At the r²SCAN level, wurtzite-structure AlN with 6.25% anion-site occupancy by oxygen and 2.08% charge-compensating metal-site vacancies (Al<sub>47</sub>N<sub>45</sub>O<sub>3</sub> supercell, -3% biaxial strain in the (0001) film plane) (remark: the same calculation in HSE06 missed its lab check) shows a theoretical energy band gap (counting any defect levels) of 4.25 eV. According to HSE06 on r2SCAN+rVV10 geometries, ZrO<sub>2</sub>:Er (Pca2₁, 6.25% cation-site substitution, 1.56% of O sites vacant for charge balance) (zero stress, single Zr<sub>30</sub>Er<sub>2</sub>O<sub>63</sub> SQS, homogeneous polarization switching via Pbcm, O ions crossing the cation planes) (remark: 4f levels left out) has a theoretical energy band gap (at the transition state) of 4.60 eV. At the HSE06 on r2SCAN+rVV10 geometries level, polar orthorhombic (Pca21) HfO2 with Al on 6.25% of the cation sites and compensating vacancies on 1.56% of the O sites ((001) film at 0% biaxial strain, one quasi-random Hf30Al2O63 cell, uniform polarization reversal with the polar and spacer layers swapping roles) shows a theoretical energy band gap (at the transition state) of 5.50 eV. According to HSE06 on r2SCAN+rVV10 geometries, tetragonal (P42/nmc) ZrO<sub>2</sub>:Ba with Ba at a cation-site fraction of 3.12% and compensating V_O at an O-site fraction of 1.56% (film constrained in plane to the (001) net of the polar phase, biaxially strained by -2%, own lowest-energy orientation, alloy modeled by one Zr<sub>31</sub>BaO<sub>63</sub> SQS) (remark: not checked against measurements) has a theoretical energy band gap (counting any defect levels) of 5.52 eV.